compound & symmetry & system & functional & remark & ¹⁸³W anisotropic HFCC (A∥ − A$_{iso}$)/2 [MHz] \\
\hline
monoclinic HfO$_2$ & - & W interstitial, charge +3, spin 1/2, about C1 symmetry, nucleus: W with 7 O at 2.03 to 2.28 Å and 1 Hf at 2.52 Å, part of the defect and with the most spin & PBEsol on HSE06 geometries & transition-metal guests' couplings missed their lab check; the orbital term is left out, and may be large; the isotropic part lacks core polarization & 28.5 \\
InGaZnO4 & P2/m & W on In's site next to a vacancy of In, Ga and Zn ordered in rows, charge +2, spin 1, on the In site with 6 O at a mean 2.19 Å and the In site with 6 O at a mean 2.19 Å, about C2 symmetry, nucleus: W with 6 O at 1.80 to 2.07 Å, part of the defect, 5.2 Å from the atom with the most spin & PBEsol on HSE06 geometries & transition-metal guests' couplings missed their lab check; the isotropic part lacks core polarization & 0.01 \\
4H-SiC & #186 & W on the Si site, 4H polytype, charge -1, spin 3/2, on the hexagonal site of Si, about C3v symmetry, nucleus: W with 4 C at 2.03 to 2.09 Å, part of the defect and with the most spin & HSE & transition-metal guests' couplings missed their lab check; the orbital term is left out, and may be large; the isotropic part lacks core polarization; in a test radical the isotropic part was over 25% off the all-electron value & 12.9 \\